According to PBEsol ΔSCF on r²SCAN+rVV10 geometries, a surface F atom (bonded to Si, and to Al of the adsorbate; level with the adsorbate-free surface's top heavy atom) beside intact adsorbed AlEt3 on Si(100)-(2×1), with one F on each dimer atom (coverage 0.85 per nm²) (remark: its lab check passed, but had no case like this; at best metastable, as a reacted form is lower) has a F 1s core ionization energy (relative to the vacuum level of the surface with no adsorbate, calibrated using one experimental peak) of 692.30 eV. According to r²SCAN ΔSCF on r²SCAN+rVV10 geometries, an F atom (bonded to C; F-C 1.36 Å) of intact adsorbed hexafluorobutadiene on bare monoclinic ZrO2(-111) (coverage 0.75 per nm²) (remark: its lab check passed, but had no case like this; at best metastable, as a reacted form is lower) has a F 1s core ionization energy (relative to the vacuum level of the surface with no adsorbate, calibrated using one experimental peak) of 691.77 eV.